Computed values

Task: estimate the transition-state theory on CCSD(T)//PBE0-D3(BJ) result for the gas-phase reaction SeH(OEt) → Se + EtOH (remark: not checked against measurements; the products need a change of spin).
Answer: log10 of the high-pressure rate constant in s⁻¹ (200 °C) -5.2, log10 of the high-pressure rate constant in s⁻¹ (300 °C) -2.0 and log10 of the high-pressure rate constant in s⁻¹ (400 °C) 0.3

Task: estimate the transition-state theory on ωB97M-V//PBE0-D3(BJ) result for the gas-phase reaction BCl2(OMe) → BHCl2 + HCHO (remark: not checked against measurements).
Answer: log10 of the high-pressure rate constant in s⁻¹ (200 °C) -17.9, log10 of the high-pressure rate constant in s⁻¹ (300 °C) -12.5 and log10 of the high-pressure rate constant in s⁻¹ (400 °C) -8.6

Q: What does transition-state theory on CCSD(T)//PBE0-D3(BJ) give for the gas-phase reaction BiH2(OEt) → BiH2(OH) + C2H4 (remark: not checked against measurements)?
A: The log10 of the high-pressure rate constant in s⁻¹ (200 °C) is -14.1, the log10 of the high-pressure rate constant in s⁻¹ (300 °C) is -9.2 and the log10 of the high-pressure rate constant in s⁻¹ (400 °C) is -5.8.

Q: What does transition-state theory on ωB97M-V give for the gas-phase reaction Pb(OMe)2 → PbH(OMe) + HCHO (remark: not checked against measurements; the saddle lies below the separated products)?
A: The log10 of the high-pressure rate constant in s⁻¹ (200 °C) is -0.9, the log10 of the high-pressure rate constant in s⁻¹ (300 °C) is 1.6 and the log10 of the high-pressure rate constant in s⁻¹ (400 °C) is 3.4.